r²SCAN+SOC gives Sn2Ba4Sb5 (space group P2/m) a density of states within about 0.4 eV of the Fermi energy of 0.397 states/eV per atom.

HSE06 predicts that BiIn3Cu4 (space group C2/m) has a density of states within about 0.4 eV of the Fermi energy of 0.326 states/eV per atom.

MVS gives Ag2Mg2SrBa (space group Cmcm) a density of states within about 0.4 eV of the Fermi energy of 0.645 states/eV per atom.

r2SCAN predicts that Ru6CuRhAl16 (space group C2/m) has a density of states within about 0.4 eV of the Fermi energy of 0.223 states/eV per atom.

PBEsol predicts that CoCuC4N4Se4 (space group I-4) has a density of states within about 0.4 eV of the Fermi energy of 0.468 states/eV per atom, a degree of spin polarisation around EF of -23.20 % and a maximum site-projected spin moment of 2.339 μ_B.

LDA gives Zn13Fe (space group C2/m) (+2.4% biaxial strain parallel to (001), zero out-of-plane strain) a density of states within about 0.4 eV of the Fermi energy of 0.299 states/eV per atom.

HSE06 predicts that Al6NiRuTi4 (space group Imm2) has a density of states within about 0.4 eV of the Fermi energy of 0.475 states/eV per atom.

PBEsol gives Zn6GeO8 (space group Fm-3m) (at a pressure of 6 GPa) a density of states within about 0.4 eV of the Fermi energy of 0.215 states/eV per atom.

PBEsol gives PtPdRb2O4 (space group C2) (C2-ordered) (remark: doubtful: it relaxed to a cell whose proportions differ from the given one's by over 8%) a density of states within about 0.4 eV of the Fermi energy of 0.632 states/eV per atom and an energy relative to the Amm2 ordering of 0.238 meV per atom.

r2SCAN predicts that Nb12MoW3 (space group I4/mmm) (+0.5% biaxial strain in the (001) plane) has a density of states within about 0.4 eV of the Fermi energy of 1.084 states/eV per atom, an E_strain of 0.741 meV per atom and an average in-plane stress (tensile positive) of 1.371 GPa.

vdW-DF2 gives AlZn5Ag2 (space group Pbam) ((010)-plane biaxial strain: +1%) a density of states within about 0.4 eV of the Fermi energy of 0.296 states/eV per atom.

r2SCAN predicts that Y3ZnGa2 (space group I4/mmm) (I4/mmm order with 67% unlike pairs) has a density of states within about 0.4 eV of the Fermi energy of 0.509 states/eV per atom and an energy relative to the P4/mmm ordering of -8.377 meV per atom.

PBEsol predicts that Sn2ZnNi9 (space group P4/mmm) has a density of states within about 0.4 eV of the Fermi energy of 1.062 states/eV per atom, a degree of spin polarisation around EF of -20.09 % and a maximum site-projected spin moment of 0.407 μ_B.

optB88-vdW gives GeSi6C6Sn (space group R3m) a density of states within about 0.4 eV of the Fermi energy of 0.099 states/eV per atom.

LDA gives Al2Ag6Ni3Ir (space group P3m1) a density of states within about 0.4 eV of the Fermi energy of 0.637 states/eV per atom.

TM gives FeMnNbSc (space group P-43m) a density of states within about 0.4 eV of the Fermi energy of 0.983 states/eV per atom, a degree of spin polarisation around EF of -6.22 % and a maximum site-projected spin moment of 0.079 μ_B.